According to r²SCAN, the (10-11) rhombohedral Cu3VTe3S surface (R3m, #160) (terminated by half a plane of Cu over Te, from the bulk band edges) has an ionization potential of 4.3 eV.
At the r²SCAN level, the (011) orthorhombic ordered Sn0.25Ge0.75O2 surface (Immm, #71) (terminated by 2 O over 2 Ge, from the bulk band edges) shows an ionization potential of 8.5 eV.
At the r2SCAN+rVV10 level, the (0001) trigonal MgSb4Te7 surface (P-3m1, #164) (terminated by Te over Sb, Te and Sb, from the bulk band edges) shows an ionization potential of 4.6 eV.
At the r²SCAN level, the (101) tetragonal Ta2Co2AlSb surface (I-42d, #122) (terminated by Co over TaSb, Co and TaAl, from the bulk band edges) shows an ionization potential of 4.5 eV.
According to r2SCAN+rVV10, the (010) surface of Mg3Se2S (Cc) (ending in Mg2SeS over Mg2Se2, from the bulk band edges) has an ionization potential of 6.5 eV.
According to HSE, the (101) triclinic AgBi2F12 surface (P-1, #2) (terminated by F over F and F, from the bulk band edges) has an ionization potential of 10.7 eV.
According to HSE, the (110) orthorhombic ZnFeAlO4 surface (Imma, #74) (terminated by half a plane of Zn over FeAlO4, from the bulk band edges) has an ionization potential of 6.5 eV.
At the HSE level, the (100) tetragonal Na4UO5 surface (I4/m, #87) (terminated by Na over O and Na, from the bulk band edges) shows an ionization potential of 5.2 eV.
According to HSE, the (100) cubic Ba2SmNbO6 surface (Fm-3m, #225) (terminated by O over 2 Ba, from the bulk band edges) (remark: 4f levels left out) has an ionization potential of 5.1 eV.
At the r²SCAN level, the (11-1) surface of Ba4ErRu3O12 (Cm) (ending in BaO over BaO3, from the bulk band edges) (remark: 4f levels left out) shows an ionization potential of 3.5 eV.
At the HSE level, the (001) monoclinic Ba2P7Cl surface (P2_1/m, #11) (terminated by P over P and Ba, from the bulk band edges) shows an ionization potential of 4.9 eV.
According to r²SCAN, the (110) chalcopyrite CuAlSe2 surface (terminated by CuAlSe2 over CuAlSe2, from the bulk band edges) has an ionization potential of 5.3 eV.
At the r2SCAN+rVV10 level, the (110) orthorhombic C13H9MnNO5 surface (Imma, #74) (terminated by H (out of C2H3) over O, H, C (out of 3 C), 2 C (out of C2H3) and C, from the bulk band edges) shows an ionization potential of 5.0 eV.
According to HSE, the (21-34) rhombohedral Bi6SeO12 surface (R-3, #148) (terminated by 2 O over 3 O, from the bulk band edges) has an ionization potential of 6.1 eV.
According to r2SCAN+U, the (110) monoclinic MnSe2O5 surface (C2/c, #15) (terminated by Se over O, from the bulk band edges) has an ionization potential of 5.3 eV.
At the r2SCAN+U level, the (10-1) surface of RbMnF4·H2O (C2/c) (ending in H over HO, from the bulk band edges) shows an ionization potential of 6.5 eV.
At the r²SCAN level, the (001) tetragonal Li2SnF6 surface (P4_2/mnm, #136) (terminated by LiF2 over SnF2, from the bulk band edges) shows an ionization potential of 9.1 eV.
According to HSE, the (100) surface of Ga8SbAs7 (F-43m) (ending in half a plane of Ga over SbAs3, from the bulk band edges) has an ionization potential of 4.8 eV.
According to HSE, the (110) surface of CdZn3Se4 (P-43m) (ending in Se over 2 Zn, from the bulk band edges) has an ionization potential of 6.3 eV.
At the HSE level, the (011) triclinic SrZr(PO4)2 surface (P-1, #2) (terminated by O over 2 O, from the bulk band edges) shows an ionization potential of 8.8 eV.
According to r2SCAN+rVV10, the (11-2) monoclinic C10H8Br4CdN2 surface (P2_1/c, #14) (terminated by H (out of C5H4Br) over CH (out of C3NH2), CBr (out of CdC4H2Br2), C (out of C3NH2), C2H (out of C5H4Br), N, HBr (out of HBr2) and Cd, from the bulk band edges) has an ionization potential of 6.5 eV.
At the r2SCAN+U level, the (110) orthorhombic Mn2GeO4 surface (Pnma, #62) (terminated by 2 O over GeO, from the bulk band edges) shows an ionization potential of 5.8 eV.
At the HSE level, the (101) tetragonal CuGaGeTe4 surface (I-4, #82) (terminated by Te over Ge, from the bulk band edges) shows an ionization potential of 5.6 eV.
According to r2SCAN+U, the (011) orthorhombic NiCrO4 surface (Cmcm, #63) (terminated by 4 O over Cr, from the bulk band edges) has an ionization potential of 8.1 eV.